Simulation summary

* Ag₅Pt [P6̄2m, no. 189]: SCAN theoretical band-gap energy 0.0 eV
* Ni3In2Se2 [R-3m], -2.25% biaxial strain in the (11-20) plane: PBEsol+DMFT theoretical band-gap energy 0.0 eV
* ZrIn₂F₆ [P3̄m1, no. 164], -1.2% biaxial strain in the (0001) plane: DFT-HSE06 theoretical band-gap energy 3.8 eV
* CuTaGe₂ [P4/nmm, no. 129]: r2SCAN+SOC theoretical band-gap energy 0.0 eV
* GaZn₃ScO₆ [R3m, no. 160]: DFT-PBEsol theoretical band-gap energy 1.6 eV
* SrPb5Te6 [C2/m], at 1.5 GPa: RS-DDH theoretical band-gap energy 1.3 eV
* ZrSrSi₂O₇ [C2, no. 5], +1% biaxial strain in the (001) plane: DFT-HSE06 theoretical band-gap energy 6.4 eV
* TlBiTe2 [R3m]: DFT-HSE06 theoretical band-gap energy 0.9 eV
* magnesium oxide [P3m1, no. 156], +2.4% shear strain between [1-100] and [11-20]: PBEsol+D3 theoretical band-gap energy 3.5 eV; vs experiment: unstrained MgO (Fm-3m): band gap 7.67 eV (ground-state structure, not zinc-blende)
* Rh3Zn [P63/mmc], on the lattice of Cu3Zn: DFT-HSE06 theoretical band-gap energy 0.0 eV
* Ti3Te5Se [R3]: HSE06+D3(BJ) theoretical band-gap energy 0.0 eV
* Cu3Au-type SnPd₃, +2.4% biaxial strain in the (001) plane: DFT-HSE06 theoretical band-gap energy 0.0 eV